{"formula": "a-HfO₂ with a surface OH coverage of 6.7 per nm²", "case": "reaction O-H* + GaCl3 → O-GaCl2* + HCl, 1.19 nm² of surface per supercell", "xc": "HSE06-D3(BJ)//r2SCAN+rVV10", "remark": "not checked against measurements; one patch of a glass that a learned potential made", "energy of the separated products relative to the separated reactants [eV]": -0.96}